Calculated properties

compound & space group & case & functional & remark & E_f [eV per atom] & measured \\
\hline
CrPd3Rh5 & Imm2 & - & r²SCAN & doubtful & -0.01 & - \\
C18H10Br2N2 & P21/c & - & SCAN & doubtful: it includes the strain energy of another functional's geometry & -0.06 & - \\
MgCdZn4O6 & P3, trigonal & - & LAK & doubtful: it includes the strain energy of another functional's geometry & -1.91 & - \\
Cd3SnHgSe5 & R3m, rhombohedral & - & r²SCAN & - & -0.49 & - \\
Li2Al2SiS6 & Cc & - & SevenNet-0 (machine-learned potential) & - & -1.09 & - \\
Hg6S5Se & P31m, trigonal & - & vdW-DF-cx & doubtful: it includes the strain energy of another functional's geometry & -0.42 & - \\
ordered CaAl1.5Ga2.5 & C222, orthorhombic & - & PBEsol & - & -0.37 & - \\
FeSnPb2O6 & R-3, rhombohedral & R-3 ordering, 0% unlike pairs & HSE06 & doubtful: it includes the strain energy of another functional's geometry & -1.26 & - \\
HfC12 & Fm-3m, cubic & - & PBEsol & - & 2.14 & - \\
Li2HAsS4 & P1, triclinic & - & GAM & - & -0.51 & - \\
V6Al2C & Immm, orthorhombic & - & SevenNet-0 (machine-learned potential) & doubtful & -0.26 & - \\
Ti3CrB4 & R-3m, rhombohedral & - & r²SCAN & doubtful: it includes the strain energy of another functional's geometry & -0.31 & - \\
ordered Mg0.5Zn0.5Se0.875Te0.125 & P3m1, trigonal & - & AM05 & doubtful: it includes the strain energy of another functional's geometry & -0.85 & - \\
Pb2MgSn2Se5 & R-3m & - & PET-OMat-S (machine-learned potential) & - & -0.62 & - \\
FePbGe & Pbcm, orthorhombic & - & PBEsol & - & 0.13 & - \\
IrSn & Pm-3m, cubic & - & r²SCAN & - & 0.13 & - \\
ordered PbS0.75Se0.25 & Amm2, orthorhombic & - & rev-vdW-DF2 & - & -0.60 & - \\
Ba4Zn6TlCdSn8 & I-42m, tetragonal & - & r²SCAN & - & -0.44 & - \\
CaTiGeO5 & C2/c, monoclinic & - & HSE06 & - & -2.78 & - \\
RbNaZnSe2 & C2/c & - & HSE06 & - & -1.11 & - \\
NiPd4Se & C2/m & - & PBEsol & - & -0.04 & - \\
Au3Cu & Pmmn, orthorhombic & - & PET-OMat-S (machine-learned potential) & - & -0.03 & Au3Cu (phase not stated): formation enthalpy = -16.1 kJ/mol (298 K) \\
C10H8Br2F2Sb2Pt & P-1, triclinic & - & BEEF-vdW & doubtful: it includes the strain energy of another functional's geometry & -0.05 & - \\
BaLa2O2 & I4/mmm, tetragonal & - & r²SCAN & - & -2.46 & - \\